Relaxed structures from a DFT study of Ni on Ga's site at the Ga core of the perfect 60° dislocation in GaAs (F-43m)

They can include metastable forms and reference structures, such as a clean host or a free molecule. Learned potentials proposed many of the starting structures, and made any amorphous part.

The defect in the dipole's cell (As288Ga287Ni, charge -2, net moment 1 μB), relaxed in r2SCAN:
576
Lattice="18.9511 -19.7375 -0.8986 22.6495 19.7375 0.508 0 0 16.0337" pbc="T T T"
As 25.027 -0.302 -0.193
As 23.05 -3.669 0.012
Ga 18.344 -2.879 -0.001
Ga 25.353 -2.755 0.02
Ga 23.195 -6.134 0.14
As 16.106 -3.754 0.086
As 20.642 -16.859 0.209
Ga 23.023 -16.022 0.206
As 23.19 -13.555 0.236
As 25.611 -10.268 0.231
Ga 20.931 -9.44 0.222
As 20.887 -6.978 0.163
As 27.964 -6.908 0.207
Ga 16.269 -6.195 0.223
As 30.329 -3.419 0.195
Ga 16.11 -16.04 0.267
As 16.272 -13.583 0.326
Ga 25.555 -12.758 0.251
Ga 18.576 -12.738 0.265
As 18.626 -10.281 0.266
Ga 27.958 -9.422 0.27
Ga 30.305 -5.962 0.272
Ga 14.064 -9.485 0.386
As 14.013 -7.061 0.39
Ga 11.648 -3.021 0.416
As 11.142 -0.646 0.385
As 11.781 -10.296 0.511
Ga 32.85 -2.74 0.49
Ga 9.474 -6.373 0.621
As 7.162 -7.053 0.725
As 9.473 -3.989 0.744
As 40.424 -0.436 0.662
As 33.484 -0.317 0.719
Ga 35.888 0.436 0.684
As 36.45 2.862 0.836
Ga 5.17 -2.857 0.876
Ga 1.194 0.442 1.047
Ga 32.104 3.952 1.005
Ga 34.431 7.033 0.96
As 5.709 -0.439 1.073
Ga 8.137 0.331 1.067
As 8.823 2.744 1.138
As 29.874 3.094 1.142
As 32.121 6.346 1.059
Ga 27.552 7.068 1.236
Ga 29.81 10.274 1.163
Ga 11.362 3.453 1.267
Ga 25.477 3.706 1.327
As 11.318 6.003 1.251
As 25.31 6.169 1.342
Ga 13.657 6.924 1.328
As 13.661 9.444 1.277
As 27.519 9.492 1.258
Ga 16.006 10.272 1.349
Ga 22.977 10.278 1.349
Ga 25.332 13.588 1.34
As 18.411 6.148 1.408
Ga 20.721 6.975 1.4
As 20.672 9.44 1.375
As 23.029 12.737 1.379
As 16.066 12.759 1.354
Ga 18.425 13.556 1.396
As 25.504 16.041 1.419
As 14.45 -0.544 1.548
As 16.259 2.833 1.464
As 23.223 2.854 1.499
Ga 18.567 3.68 1.49
As 18.621 16.021 1.456
Ga 20.993 16.863 1.464
As 28.238 -0.39 1.69
Ga 16.683 0.383 1.67
Ga 23.656 0.399 1.683
As 21.378 -0.432 1.753
As 19.529 -3.713 2.025
Ga 21.807 -2.87 1.979
Ga 30.214 0.862 2.042
As 26.628 -3.64 2.056
Ga 14.937 -2.931 2.072
Ga 19.53 -16.022 2.221
Ga 22.038 -12.729 2.24
As 22.095 -10.264 2.228
Ga 24.426 -9.439 2.223
As 17.424 -7.013 2.227
As 24.396 -6.967 2.159
Ga 19.704 -6.166 2.158
Ga 26.722 -6.107 2.184
Ga 28.974 -2.703 2.157
As 17.194 -16.884 2.257
As 19.708 -13.563 2.262
Ga 15.173 -12.734 2.344
As 29.121 -10.313 2.293
Ga 17.482 -9.459 2.275
As 31.478 -6.884 2.307
As 15.198 -10.298 2.374
Ga 12.87 -6.268 2.412
As 12.754 -3.855 2.399
Ga 10.634 -9.528 2.538
Ga 33.854 -6.117 2.453
As 34.012 -3.634 2.5
As 10.613 -7.127 2.597
Ga 36.443 -2.864 2.566
As 36.961 -0.431 2.678
Ga 39.341 0.419 2.673
Ga 6.074 -6.21 2.753
Ga 8.462 -3.096 2.791
Ga 32.524 0.718 2.765
As 6.16 -3.777 2.854
Ga 35.442 3.779 2.859
As 35.533 6.205 2.942
As 2.27 -0.414 3.045
As 33.155 3.073 2.975
As 9.05 -0.728 3.095
Ga 4.648 0.437 3.075
As 5.203 2.865 3.106
Ga 7.653 3.623 3.137
Ga 30.983 7.103 3.086
As 30.961 9.509 3.145
Ga 28.745 3.887 3.157
As 7.761 6.115 3.161
As 28.707 6.301 3.225
Ga 10.142 6.897 3.234
As 12.671 2.705 3.31
Ga 24.17 6.994 3.348
As 24.114 9.449 3.345
Ga 12.492 10.327 3.258
Ga 26.393 10.301 3.278
As 26.426 12.74 3.328
Ga 13.151 0.234 3.43
As 26.588 2.883 3.381
Ga 14.996 3.633 3.425
As 14.883 6.12 3.356
As 21.887 6.154 3.411
Ga 17.214 6.962 3.398
As 17.183 9.441 3.362
Ga 19.513 10.26 3.379
As 19.574 12.727 3.397
Ga 21.902 13.563 3.393
Ga 24.431 16.89 3.439
As 19.775 2.856 3.522
Ga 22.058 3.693 3.479
As 22.097 16.023 3.458
As 17.906 -0.445 3.724
Ga 20.173 0.408 3.712
Ga 27.082 0.458 3.663
As 24.836 -0.431 3.773
As 23.027 -3.702 4.018
Ga 18.345 -2.879 4.006
Ga 25.341 -2.86 4.011
Ga 23.187 -6.161 4.147
As 16.106 -3.754 4.095
As 20.642 -16.858 4.217
Ga 23.022 -16.023 4.214
As 23.189 -13.555 4.243
As 25.61 -10.269 4.238
Ga 20.928 -9.448 4.23
As 20.879 -6.989 4.171
As 27.965 -6.914 4.213
Ga 16.27 -6.195 4.231
As 30.357 -3.449 4.213
Ga 16.111 -16.04 4.274
As 16.271 -13.584 4.334
Ga 25.555 -12.759 4.259
Ga 18.575 -12.741 4.273
As 18.624 -10.285 4.275
Ga 27.958 -9.428 4.279
Ga 30.312 -5.988 4.29
Ga 14.066 -9.484 4.394
As 14.013 -7.061 4.398
Ga 11.648 -3.022 4.424
As 11.141 -0.647 4.393
As 11.782 -10.294 4.519
Ga 32.873 -2.745 4.506
Ga 9.474 -6.373 4.629
As 7.161 -7.054 4.733
As 40.423 -0.435 4.668
As 33.489 -0.317 4.729
Ga 35.895 0.438 4.694
As 9.473 -3.989 4.753
As 36.451 2.864 4.843
Ga 5.17 -2.857 4.884
Ga 32.125 3.957 5.013
Ga 34.435 7.035 4.968
As 5.709 -0.44 5.081
Ga 8.136 0.33 5.076
Ga 1.193 0.443 5.054
As 8.823 2.744 5.147
As 32.124 6.35 5.067
As 29.889 3.107 5.155
Ga 27.56 7.064 5.247
Ga 29.811 10.273 5.172
Ga 11.362 3.452 5.275
As 11.318 6.003 5.259
Ga 13.657 6.923 5.336
As 13.66 9.443 5.284
As 27.52 9.489 5.266
Ga 25.332 13.587 5.348
Ga 25.463 3.715 5.388
As 18.41 6.148 5.416
As 25.315 6.17 5.352
Ga 20.72 6.975 5.409
As 20.673 9.439 5.383
Ga 16.006 10.27 5.357
Ga 22.978 10.275 5.356
As 23.029 12.735 5.387
As 16.067 12.758 5.361
Ga 18.426 13.556 5.404
As 25.504 16.041 5.427
As 16.259 2.832 5.473
As 23.218 2.852 5.508
Ga 18.566 3.68 5.5
As 18.621 16.021 5.462
Ga 20.993 16.864 5.471
As 14.449 -0.544 5.556
Ga 16.682 0.383 5.679
Ga 23.643 0.409 5.736
As 21.376 -0.44 5.762
As 28.277 -0.372 5.781
As 19.528 -3.715 6.034
Ga 21.808 -2.88 5.992
As 26.617 -3.654 6.072
Ga 14.937 -2.931 6.081
Ga 28.968 -2.765 6.14
Ga 30.259 0.898 6.076
Ga 19.531 -16.022 6.229
Ga 22.038 -12.73 6.249
As 22.095 -10.266 6.237
Ga 24.427 -9.445 6.232
As 17.424 -7.014 6.236
As 24.395 -6.972 6.169
Ga 19.703 -6.169 6.167
Ga 26.726 -6.128 6.195
As 17.195 -16.883 6.265
As 19.708 -13.563 6.27
As 29.121 -10.317 6.303
Ga 17.482 -9.46 6.284
As 31.484 -6.896 6.322
Ga 15.175 -12.733 6.354
As 15.198 -10.297 6.383
Ga 12.871 -6.269 6.42
As 12.754 -3.855 6.407
Ga 10.635 -9.527 6.547
Ga 33.859 -6.124 6.463
As 34.023 -3.64 6.514
As 10.614 -7.127 6.606
Ga 36.452 -2.865 6.576
As 36.966 -0.432 6.687
Ga 39.345 0.419 6.681
Ga 6.074 -6.211 6.762
Ga 8.462 -3.096 6.799
Ga 32.563 0.723 6.784
As 6.159 -3.778 6.863
Ga 35.452 3.783 6.869
As 33.164 3.081 6.989
As 35.535 6.207 6.951
As 9.05 -0.728 7.103
As 2.269 -0.413 7.052
Ga 4.647 0.438 7.083
As 5.203 2.865 7.114
Ga 7.653 3.622 7.145
Ga 30.989 7.105 7.098
Ga 28.758 3.89 7.185
As 7.761 6.114 7.17
As 28.712 6.303 7.238
Ga 10.142 6.894 7.243
As 30.962 9.51 7.154
As 12.671 2.704 7.318
Ga 12.494 10.317 7.271
Ga 26.394 10.3 7.286
As 26.426 12.739 7.335
Ga 13.152 0.233 7.44
As 26.595 2.899 7.421
Ga 14.996 3.632 7.434
As 14.883 6.118 7.364
As 21.887 6.151 7.419
Ga 17.213 6.961 7.407
Ga 24.17 6.99 7.363
As 17.183 9.44 7.369
As 24.114 9.446 7.352
Ga 19.513 10.26 7.387
As 19.574 12.727 7.404
Ga 21.902 13.564 7.4
Ga 24.432 16.89 7.446
As 19.775 2.853 7.53
Ga 22.057 3.69 7.501
As 22.098 16.023 7.465
As 17.907 -0.446 7.732
Ga 20.173 0.405 7.727
Ga 27.065 0.483 7.738
As 24.834 -0.433 7.799
As 23.026 -3.705 8.031
Ga 18.344 -2.881 8.017
Ga 25.338 -2.867 8.036
As 16.106 -3.754 8.103
As 20.642 -16.858 8.225
Ga 23.022 -16.023 8.223
As 25.61 -10.271 8.248
Ga 20.929 -9.449 8.239
As 20.879 -6.989 8.18
As 27.964 -6.918 8.227
Ga 16.27 -6.195 8.24
Ga 23.188 -6.165 8.158
As 30.347 -3.442 8.216
Ga 16.114 -16.04 8.284
As 16.272 -13.583 8.343
As 23.189 -13.556 8.252
Ga 25.555 -12.761 8.268
Ga 18.575 -12.741 8.282
As 18.624 -10.285 8.283
Ga 27.959 -9.433 8.289
Ga 30.31 -5.992 8.295
Ga 14.066 -9.484 8.403
As 14.013 -7.061 8.407
Ga 11.648 -3.022 8.432
As 11.141 -0.647 8.4
As 11.782 -10.294 8.528
Ga 32.88 -2.743 8.511
Ga 9.474 -6.373 8.638
As 7.162 -7.054 8.742
As 40.426 -0.435 8.676
As 33.5 -0.319 8.748
Ga 35.906 0.437 8.706
As 9.473 -3.989 8.761
Ga 5.17 -2.857 8.892
As 36.455 2.864 8.854
Ga 32.126 3.957 9.029
Ga 34.435 7.035 8.979
As 5.708 -0.439 9.089
Ga 8.134 0.33 9.084
Ga 1.195 0.442 9.062
As 32.124 6.35 9.08
As 8.822 2.743 9.155
As 29.893 3.101 9.177
Ga 29.812 10.274 9.182
Ga 11.362 3.452 9.284
As 11.317 6.002 9.268
Ga 13.658 6.919 9.345
Ga 27.56 7.066 9.262
As 13.663 9.437 9.294
As 27.52 9.49 9.274
Ga 25.462 3.72 9.437
As 18.41 6.147 9.424
As 25.314 6.174 9.367
Ga 20.719 6.974 9.42
As 20.672 9.439 9.39
Ga 16.007 10.268 9.366
Ga 22.976 10.278 9.362
As 23.029 12.737 9.393
As 16.069 12.755 9.371
Ga 18.428 13.555 9.412
Ga 25.332 13.587 9.356
As 25.503 16.041 9.435
As 16.259 2.831 9.481
As 23.218 2.852 9.525
Ga 18.566 3.679 9.511
As 18.626 16.019 9.472
Ga 20.996 16.863 9.48
As 14.453 -0.544 9.565
Ga 16.687 0.382 9.691
As 21.375 -0.44 9.774
As 28.267 -0.363 9.804
Ga 23.642 0.411 9.774
As 19.528 -3.715 10.043
Ga 21.808 -2.88 10.01
As 26.614 -3.651 10.09
Ga 14.938 -2.93 10.09
Ga 28.964 -2.761 10.149
Ga 30.259 0.892 10.117
Ga 19.531 -16.022 10.239
As 22.095 -10.265 10.246
Ga 24.426 -9.445 10.242
As 17.424 -7.013 10.245
As 24.394 -6.972 10.181
Ga 19.703 -6.168 10.177
Ga 26.724 -6.126 10.208
As 17.196 -16.884 10.275
As 19.708 -13.563 10.279
Ga 22.038 -12.73 10.258
As 29.121 -10.316 10.313
Ga 17.482 -9.459 10.293
As 31.483 -6.895 10.328
Ga 15.175 -12.733 10.363
As 15.198 -10.297 10.392
Ga 12.871 -6.268 10.429
As 12.754 -3.854 10.416
Ga 33.858 -6.124 10.47
As 34.021 -3.641 10.522
Ga 10.635 -9.527 10.556
As 10.614 -7.126 10.615
Ga 36.452 -2.865 10.583
As 36.973 -0.434 10.698
Ga 39.349 0.418 10.69
Ga 6.074 -6.21 10.771
Ga 8.462 -3.096 10.807
Ga 32.569 0.722 10.803
As 6.16 -3.777 10.871
Ga 35.452 3.782 10.881
As 33.164 3.082 11.003
As 35.535 6.207 10.962
As 9.05 -0.728 11.11
As 2.269 -0.413 11.061
Ga 4.647 0.437 11.092
As 5.203 2.865 11.123
Ga 30.985 7.105 11.109
Ga 7.653 3.622 11.154
Ga 28.754 3.89 11.208
As 7.761 6.114 11.179
As 30.962 9.51 11.163
As 12.672 2.705 11.326
As 28.709 6.304 11.25
Ga 10.142 6.894 11.252
Ga 12.494 10.318 11.276
Ga 26.394 10.302 11.295
As 26.426 12.741 11.343
Ga 13.152 0.233 11.446
Ga 14.997 3.632 11.443
As 14.883 6.118 11.373
As 21.886 6.153 11.427
Ga 17.214 6.961 11.416
Ga 24.165 7.004 11.373
As 17.184 9.439 11.379
As 24.112 9.456 11.359
Ga 19.514 10.26 11.396
As 19.575 12.727 11.413
Ga 21.903 13.563 11.408
As 19.774 2.854 11.54
As 26.593 2.895 11.451
Ga 22.056 3.691 11.522
As 22.098 16.023 11.475
Ga 24.432 16.89 11.455
As 17.914 -0.444 11.743
Ga 20.184 0.407 11.748
As 24.833 -0.42 11.826
Ga 27.079 0.47 11.798
As 23.027 -3.699 12.044
Ga 18.346 -2.878 12.027
As 16.107 -3.753 12.112
Ga 25.337 -2.851 12.058
As 20.642 -16.859 12.235
Ga 23.022 -16.023 12.232
Ga 20.929 -9.447 12.248
As 20.879 -6.988 12.19
As 27.963 -6.913 12.238
Ga 16.27 -6.194 12.25
Ga 23.187 -6.159 12.169
As 30.346 -3.442 12.221
Ga 16.112 -16.04 12.294
As 23.189 -13.556 12.261
Ga 25.555 -12.759 12.278
Ga 18.575 -12.74 12.291
As 18.624 -10.284 12.292
As 25.609 -10.269 12.258
Ga 27.957 -9.427 12.298
Ga 30.309 -5.983 12.298
As 16.272 -13.584 12.352
Ga 14.065 -9.484 12.412
As 14.014 -7.06 12.416
Ga 11.648 -3.021 12.441
As 11.142 -0.646 12.409
As 11.782 -10.294 12.537
Ga 32.873 -2.736 12.515
Ga 9.474 -6.372 12.646
As 40.425 -0.436 12.687
Ga 35.904 0.434 12.713
As 7.162 -7.052 12.75
As 9.473 -3.988 12.769
As 33.507 -0.318 12.762
Ga 5.17 -2.857 12.901
As 36.454 2.862 12.864
Ga 32.115 3.955 13.042
Ga 34.432 7.035 12.988
As 5.709 -0.439 13.098
Ga 8.136 0.33 13.092
Ga 1.194 0.442 13.072
As 32.122 6.348 13.089
As 8.823 2.744 13.164
As 29.888 3.102 13.191
Ga 29.811 10.276 13.19
Ga 11.362 3.452 13.292
As 11.318 6.003 13.277
Ga 27.557 7.069 13.276
As 13.661 9.442 13.303
As 27.521 9.493 13.283
As 18.411 6.147 13.433
As 25.307 6.191 13.369
Ga 13.657 6.922 13.354
Ga 20.72 6.976 13.428
As 20.672 9.44 13.4
Ga 16.007 10.27 13.374
Ga 22.976 10.279 13.373
As 23.029 12.738 13.403
As 16.067 12.757 13.38
Ga 18.426 13.556 13.421
Ga 25.332 13.588 13.365
As 25.504 16.041 13.444
As 16.259 2.832 13.49
As 23.227 2.853 13.528
Ga 18.567 3.679 13.52
Ga 25.471 3.745 13.474
As 18.622 16.02 13.482
Ga 20.994 16.863 13.49
As 14.45 -0.544 13.572
Ga 16.683 0.382 13.696
As 21.401 -0.424 13.79
Ga 23.69 0.41 13.849
As 28.222 -0.333 13.869
Ga 21.81 -2.864 14.022
Ga 30.227 0.84 14.008
As 19.532 -3.709 14.052
As 26.617 -3.634 14.104
Ga 14.937 -2.931 14.098
Ga 28.953 -2.692 14.125
Ga 19.53 -16.022 14.247
As 24.395 -6.966 14.189
Ga 19.705 -6.163 14.186
Ga 26.72 -6.105 14.215
As 17.195 -16.884 14.284
As 19.708 -13.563 14.288
Ga 22.038 -12.728 14.266
As 22.095 -10.263 14.255
As 29.121 -10.314 14.321
Ga 17.482 -9.458 14.302
Ga 24.426 -9.439 14.251
As 17.426 -7.012 14.253
As 31.478 -6.886 14.337
Ga 15.172 -12.734 14.371
As 15.198 -10.298 14.4
Ga 12.87 -6.268 14.438
As 12.753 -3.855 14.424
Ga 33.855 -6.118 14.478
As 34.013 -3.636 14.53
Ga 10.632 -9.528 14.564
As 10.613 -7.128 14.623
Ga 36.444 -2.865 14.592
As 36.968 -0.433 14.708
Ga 39.345 0.418 14.701
Ga 6.074 -6.209 14.779
Ga 8.463 -3.095 14.816
Ga 32.506 0.716 14.795
As 6.16 -3.776 14.88
Ga 35.44 3.778 14.887
As 33.156 3.068 15.009
As 35.533 6.204 14.968
As 9.051 -0.728 15.119
As 2.269 -0.414 15.07
Ga 4.648 0.437 15.1
As 5.203 2.865 15.132
Ga 30.974 7.099 15.115
Ga 7.653 3.623 15.163
Ga 28.684 3.86 15.194
As 7.761 6.115 15.187
As 30.96 9.506 15.171
As 12.672 2.705 15.335
As 28.703 6.287 15.259
Ga 10.142 6.896 15.26
Ga 12.493 10.326 15.286
Ga 26.393 10.304 15.303
As 26.574 2.768 15.4
As 14.883 6.12 15.381
As 21.887 6.154 15.435
Ga 17.214 6.962 15.424
Ga 24.168 7.004 15.382
As 17.184 9.441 15.387
As 24.112 9.456 15.37
Ga 19.514 10.261 15.404
As 19.574 12.728 15.422
As 26.426 12.742 15.352
Ga 21.902 13.563 15.418
Ga 13.151 0.233 15.455
As 19.776 2.856 15.547
Ga 14.996 3.633 15.451
Ga 22.061 3.691 15.515
As 22.098 16.023 15.484
Ga 24.432 16.89 15.464
As 17.905 -0.445 15.747
Ga 20.173 0.405 15.742
Ni 27.186 0.525 15.769
